- WFeIr2 (space group Cmcm): r²SCAN shear modulus 151 GPa, Young's modulus 387 GPa
- dimagnesium titanate (space group P4_122): r²SCAN shear modulus 79 GPa, Young's modulus 203 GPa